Simulation summary

| compound | space group | case | method | remark | surface energy γ [J m-2] |
|---|---|---|---|---|---|
| LaPd2Sn2 | C2/m | (100) surface, 8.4 Å film | r2SCAN+SOC | doubtful: it includes the strain energy of another functional's geometry | 1.1 |
| AgInS2 | Pmn21 | (100) surface, 6.2 Å film | PBEsol+D3(BJ) | doubtful: it includes the strain energy of another functional's geometry | 0.6 |
| Ta3Mo8 | C2/m | (100) surface, 11.3 Å film | r2SCAN | - | 3.7 |
| orthorhombic SrAs(100) | Immm | 11.4 Å slab | PBEsol | - | 0.7 |